Simulation summary

1. clean W(110) surface, MoF6 adsorbed on a full inhibitor layer of 3-hexyne (bound by hexyne → C6H9* + ½ H2; 3.4 per nm²), 1.48 nm² slab cell, gas phase at 10 Pa: transition-state theory on optB88-vdW//r2SCAN+rVV10 (remark: not checked against measurements; each molecule is taken to wait as the bound ion; the adsorbed precursor is ionized, so this holds only at about one per cell; with estimated vibrations) log10 of the equilibrium fractional coverage by the intact molecule, ignoring reactions (400 °C) -2.6
2. gas-phase dissociative ionization e⁻ + ZrCpCl3 → ZrCpCl2⁺ + Cl + 2 e⁻: ωB97M-V//ωB97X-D3(BJ) (remark: not checked against measurements) thermochemical threshold energy at 0 K 11.61 eV
3. amorphous form of AlOF, reaction Al* + 3 F* + H(Me2amd)(g) → Al vacancy + AlF2(Me2amd)(g) + HF(g) (Me2amd = N,N'-dimethylacetamidinate) at a top Al atom (originally bonded to 4 F and 2 O), reconstructed surface, 1.39 nm² cell: r2SCAN+rVV10 (remark: this method missed its lab check on which materials etch; one site of one small amorphous model) overall reaction energy per atom removed 5.17 eV
4. reaction AlH(dmap)* → AlH* + dmap* on Cu(111), dmap: 1-dimethylamino-2-propoxide: r2SCAN+rVV10//rev-vdW-DF2 (remark: the same calculation in rev-vdW-DF2 missed its lab check; the saddle has no imaginary mode on a rigid slab; DFT didn't follow the whole path) activation barrier from the adsorbed reactant 1.68 eV
5. ZrHfO4 (Pc), Ti substitutional on Hf, polar orthorhombic phase, Hf and Zr in alternate (001) planes, charge -1, spin 1/2, about C1 symmetry, nucleus: Ti with 7 O at 2.03 to 2.42 Å, part of the defect and with the most spin: PBEsol on HSE06 geometries (remark: transition-metal guests' couplings missed their lab check; much of the isotropic part may be the PAW potential's error; the orbital term is left out, and may be large) isotropic ⁴⁷Ti hyperfine coupling a 33.1 MHz
6. polar orthorhombic (Pca21) Hf0.5Zr0.5O2 with Nb on 12.5% of the cation sites and N on 6.25% of the anion sites, stress-free, one quasi-random Hf14Zr14Nb4O60N4 cell: r2SCAN (remark: not checked against measurements) mean optical permittivity 5.32
7. aqueous-phase ligand exchange [Ga(H2PO4)(H2O)5]²⁺ + H2PO4⁻ → [Ga(H2PO4)2(H2O)4]⁺ + H2O, ligand, in any protonation state: phosphate: LC-ωPBE-D3(BJ)/SMD//B3LYP-D4 with no outer waters (remark: the same calculation in ωB97M-V/SMD missed its lab check; the method's mean absolute error on like measurements is 8.8 log units) log10 of the binding constant at 25 °C 10.9
8. AlCl3 adsorbed on bare θ-TaN(0001), ending in Ta, coverage 1.12 per nm², intact: r2SCAN+rVV10 (remark: the surface is metastable, as it has a lower form; at best metastable, as a reacted form is lower in r2SCAN+rVV10) shortest bond from adsorbate Cl to surface Ta 2.75 Å, shortest bond from adsorbate Al to surface Ta 2.76 Å, largest change in Al-Cl bond length on adsorption 0.116 Å
9. Si(100)-(2×1), with one F on each dimer atom, etch step F2(g) → F (on a further Si) + F (on its neighbour Ge and a further Si), with the surface's Ge-Si parted (the first reaction of F2 near the Si-Ge back bond of (*Ge)(*Si)SiF2; once the site has reacted with 1 F2; Ge in place of one of the site's Si neighbours), 1.18 nm² cell: transition-state theory on HSE06-D3(BJ)//r2SCAN+rVV10 (remark: r2SCAN+rVV10 missed its lab check on barriers; another bond may react more easily; the saddle may be that of another motion) log10 of the rate of crossing the barrier in s⁻¹ (from the gas at 1 Torr, per free site, 25 °C) 2.7, log10 of the rate of crossing the barrier in s⁻¹ (from the gas at 1 Torr, per free site, 250 °C) 3.1, log10 of the rate of crossing the barrier in s⁻¹ (from the gas at 1 Torr, per free site, 600 °C) 3.4
10. initially bare Si0.5Ge0.5(100), with buckled dimers (p(2×2)), after adsorbing 0.8 HF per nm², removal of one surface atom as GeH(g), surface unit cell of 1.23 nm²: r2SCAN+rVV10 (remark: not checked against measurements; an upper bound; one random arrangement of the alloy) removal energy (at the easiest site found, with any ligands taken from the surface) 5.52 eV
11. gas-phase reaction ZnMe2(py) → ZnMe2 + pyridine, py: pyridine: r2SCAN-D4//PBE0-D3(BJ) (remark: not checked against measurements) bond dissociation enthalpy at 298 K 39.7 kJ/mol
12. monoclinic HfO2 (P21/c), defect pair of an Al substitutional on Hf and an Al substitutional on Hf, charge 0, atom: Hf with 6 O at 1.98 to 2.24 Å, 3.6 Å from the defect: r2SCAN Bader charge of Hf (ground state) 2.61 e, change in the Bader charge of Hf (from the perfect crystal) -0.04 e
13. gas-phase dissociative electron attachment e⁻ + PtMe(cod) → PtMe⁻ + cod, cod: 1,5-cyclooctadiene: ωB97M-V//ωB97X-D3(BJ) (remark: not checked against measurements) thermochemical threshold energy at 0 K 0.82 eV
14. wurtzite GaN (P63mc), O on N's site, charge +1, atom: N with 4 Ga at 1.92 to 1.96 Å, 3.2 Å from the defect: PBEsol ΔSCF on r2SCAN geometries (remark: such values missed their lab check) core-level N 1s binding-energy shift (relative to the perfect crystal) 0.48 eV
15. amorphous mixed oxide of indium, gallium and zinc in the atomic proportions 1:3:6, O atom (bonded to 2 Ga and 1 Zn; 3.38 Å from the defect) at interstitial H (charge -1; as a hydroxyl; nearest metals Zn at 2.4 Å, Zn at 2.5 Å, Ga at 2.8 Å, Ga at 2.9 Å and Zn at 2.9 Å): LAK on r2SCAN geometries (remark: such values missed their lab check; a learned potential made the glass; it may ionize in a larger cell; metals trap two of the electrons, and in HSE06 such forms are almost never as stable as charge +1) quadrupole coupling C_Q of ¹⁷O 5.25 MHz
16. Mo (Im-3m), Pt solute substituting for Mo at the screw dislocation with Burgers vector 1/2⟨111⟩, b = 1/2⟨111⟩, ξ ∥ ⟨111⟩, defect repeated periodically every 8.1 Å along the line: PBEsol (remark: the same calculation in r2SCAN missed its lab check in other metals) binding energy to the dislocation (positive if they attract) 1.07 eV